DFT results

threefold-coordinated Si atom with one dangling bond and three Si neighbours, near the interface between HfSiO$_{4}$ and Si(001), 0.6 Å into the Si from interface 1, the upper (001) face of Si against HfSiO4, total charge 0, reaction: Si• + H2S → Si-SH + H / r2SCAN (remark: one path at one site in one model; a route with other bond changes is lower; the released atom ends up bonded, not free; an end point may not be fully relaxed; more than one step, with one saddle converged; not checked against measurements) / E$_{TS}$ − E(DB⁰) − E(H$_{2}$S, gas) 0.97 eV